Crystal & Space group & System & Functional & Remark & Result \\
\hline
(11$\bar{2}$0) rhombohedral SrZn$_2$In surface & R3m, rhombohedral & film thickness 8.8 Å & HSE06 hybrid DFT & doubtful: it includes the strain energy of another functional's geometry & γ$_{surf}$ 0.70 J/m² \\
YSc2Ni3 & - & (110) film, about 9 Å thick, with Ti for the outermost Sc & HSE06 hybrid DFT & - & workfunction 3.36 eV \\
tetragonal Ni$_4$AuGa$_3$ & P4/mmm, tetragonal & $\mathrm{Au_{Ga}}^{0}$ (site 1 of 3), 32-atom host supercell, chemical potentials taken from the elemental phases & MS-PBEl & doubtful: it includes the strain energy of another functional's geometry & formation enthalpy 0.76 eV \\
orthorhombic Sc$_8$AsPBi$_6$ & Immm, orthorhombic & - & r2SCAN meta-GGA & - & volume per atom 25.2 Å³ per atom \\